First-principles data

At the r2SCAN+rVV10 level, CoCp2 adsorbed on bare Cu(111) (coverage 1.14 per nm², intact) (remark: this method missed its lab check) shows an adsorption energy (negative if bound) of -1.11 eV.

According to ωB97M-V//r2SCAN+rVV10, ZrCp2Cl2 adsorbed on hydroxylated α-Al2O3(0001), with 15.3 bridging OH per nm² (associative (non-dissociative) adsorption at 0.73 nm⁻²) (remark: not checked against measurements) has an adsorption energy (negative if bound) of -1.10 eV.

According to optB88-vdW//rev-vdW-DF2, MoO2I2(ads) on O-precovered Mo(110) with an O areal density of 10.7 × 10^14 cm⁻² (surface cell area 1.12 nm²) (remark: the same calculation in rev-vdW-DF2 missed its lab check on clean surfaces; the layer rearranges into a higher form than its reference, and a lower one may exist; it may split as it lands; the layer has a lower arrangement that the search missed) has an adsorption energy (negative if bound) of -3.25 eV and a change in adsorption energy from the clean surface (positive if weaker) of 2.90 eV.

At the RPA@PBEsol//r2SCAN+rVV10 level, acetic acid adsorbed on α-cristobalite SiO2(101) with 4.9 Si-CH3 per nm² (associative (non-dissociative) adsorption at 0.61 nm⁻²) (remark: not checked against measurements) shows an adsorption energy (negative if bound) of -0.38 eV.

At the HSE06-D3//r2SCAN+rVV10 level, Al(NMe2)3 adsorbed on bare anatase TiO2(101) (associative (non-dissociative) adsorption at 0.86 nm⁻²) (remark: not checked against measurements; the gap nearly closes, so it's sensitive to the cell and method; counts from the monomer, though the vapour can be largely dimers; at best metastable, as a reacted form is lower in r2SCAN+rVV10) shows an adsorption energy (negative if bound) of -3.34 eV.

According to ωB97M-V//r2SCAN+rVV10, MgCp2 adsorbed on bare bixbyite In2O3(111) (associative (non-dissociative) adsorption at 0.56 nm⁻²) (remark: not checked against measurements; partly dissociated, with a bond stretched by over 18%) has an adsorption energy (negative if bound) of -2.00 eV.

At the HSE06-D3//r2SCAN+rVV10 level, SOCl2 on a β-Si3N4(0001) substrate with NH2 and NH areal densities of 6.0 and 6.0 nm⁻², respectively (associative (non-dissociative) adsorption at 0.67 nm⁻²) (remark: not checked against measurements) shows an adsorption energy (negative if bound) of -0.79 eV.

At the HSE06-D3//r2SCAN+rVV10 level, HfCl4 on bare tetragonal rutile GeO2(110) (associative (non-dissociative) adsorption at 0.93 nm⁻²) (remark: not checked against measurements; depends on the slab's thickness) shows an adsorption energy (negative if bound) of -2.48 eV.

At the optB88-vdW//rev-vdW-DF2 level, PF3 adsorbed on Ru(0001) precovered with 5.7 CO per nm² (1.59 nm² cell) (remark: the same calculation in rev-vdW-DF2 missed its lab check on clean surfaces) shows an adsorption energy (negative if bound) of -1.66 eV.

At the ωB97M-V//r2SCAN+rVV10 level, SiMe3(NHSiMe3) adsorbed on fluorinated monoclinic HfO2(-111), with 18.3 F per nm² (coverage 0.76 per nm², intact) (remark: not checked against measurements; the surface is metastable, as it has a lower form; a bond of the surface opens) shows an adsorption energy (negative if bound) of -0.76 eV.

According to rev-vdW-DF2, atomic fluorine adsorbed on iridium (211) with silicon preadsorbed at 16.4 atoms/nm² (surface cell area 1.09 nm²) (remark: this method missed its lab check on clean surfaces; the surface itself rearranges; the layer is metastable) has an adsorption energy (negative if bound) of -5.58 eV and a change in adsorption energy from the clean surface (positive if weaker) of -1.33 eV.

According to r2SCAN+rVV10, NH2 adsorbed on Si(100)-(2×1), with one NH2 and one H on each dimer, and every NH2 on the same side of the row (associative (non-dissociative) adsorption at 0.85 nm⁻²) (remark: not checked against measurements; at best metastable, as a reacted form is lower in r2SCAN+rVV10; a bond of the surface opens) has an adsorption energy (negative if bound) of -1.80 eV.

At the RPBE//rev-vdW-DF2 level, SiF3CH3 adsorption on Ni-terminated δ-Ni2Si(100), axes ordered b < a < c (remark: the same calculation in rev-vdW-DF2 missed its lab check) shows an adsorption energy (negative if bound) of 0.15 eV and a formation energy (against CH4(g), SiH4(g), HF(g) and H2(g)) of -3.23 eV.

At the rev-vdW-DF2 level, TaF5 adsorbed on Al-terminated Al3Ta(110) (remark: this method missed its lab check) shows an adsorption energy (negative if bound) of -2.21 eV and a formation energy (against Ta(s), HF(g) and H2(g)) of -7.53 eV.

At the HSE06-D3//r2SCAN+rVV10 level, PH3 adsorbed on bare wurtzite ZnO(10-10) (coverage 0.75 per nm², intact) (remark: not checked against measurements) shows an adsorption energy (negative if bound) of -1.05 eV.

According to rev-vdW-DF2//r2SCAN+rVV10, hexafluorobutadiene adsorbed on AlN(0001), with NH2 on three in four of the top Al atoms and NH3 on the rest (associative (non-dissociative) adsorption at 1.00 nm⁻²) (remark: not checked against measurements; the slab has an unscreened polarization field; at best metastable, as a reacted form is lower in r2SCAN+rVV10) has an adsorption energy (negative if bound) of -0.37 eV.